Simulation summary

Task: estimate the PBEsol, from the optical spectrum result for Mg2 P1 Pt1 (P6_3/mmc) (wavelength: 633, thickness: 10).
Answer: plasma energy of the free electrons 4.35 eV

Q: What does r2SCAN, from the optical spectrum give for ordered InSe0.5S0.5 (R-3m)?
A: The plasma energy of the free electrons is 6.25 eV.

Task: estimate the r2SCAN, from the optical spectrum result for ZrHg3 (Pm-3m).
Answer: plasma energy of the free electrons 4.77 eV

Task: estimate the r2SCAN, from the optical spectrum result for Hf4 N5 (I4/m).
Answer: plasma energy of the free electrons 3.74 eV